We ran DFT (PBEsol) on AlBP2 [C2/m, no. 12] and found that its energy of formation is -0.20 eV/atom.